Simulation summary

Crystal; Symmetry; System; Theory; Remark; Result
NbMo3S4Se4; Pm; -; AM05; doubtful; electronic DOS in a window of about ±0.4 eV centered on the Fermi energy 0.256 states/eV per atom
Sn₂CGe; P4̄m2; at 1.5 GPa; PET-OMAD-S (machine-learned potential); -; softest optical mode frequency at q = 0 (negative if unstable) 78.26 cm^-1
ordered Ta₀.₅Nb₀.₅Cr₂; F4̄3m; +2% biaxial strain in the (001) plane, other dimensions held; DFT (PBEsol); -; "electronic DOS in a window of about ±0.2 eV centered on the Fermi energy 1.048 states/eV per atom; half-trace of the in-plane stress tensor (compression negative) 10.07 GPa"
TiVO₄; P4̄2₁m; +3% uniaxial strain along [110]; DFT (PBEsol); -; "electronic DOS in a window of about ±0.4 eV centered on the Fermi energy 0.384 states/eV per atom; spin polarisation in the vicinity of the Fermi level 80.79 %; largest on-site spin moment 0.829 Bohr magnetons; strain-induced change in total energy 9.833 meV/atom; uniaxial stress (tension positive) 10.16 GPa"